DFT results

Cu [Fm-3m], cleavage through a sheet of interstitial H in the (100) plane, 3.92 H per nm² or 1 per 4 primitive cells of the plane, neutral cell, cut between atomic planes 1.79 Å apart | r²SCAN | energy per unit area to pull the two half-crystals rigidly apart by 2.2 Å: 2.873 J/m² | unrelaxed cleavage energy at full separation: 3.192 J/m²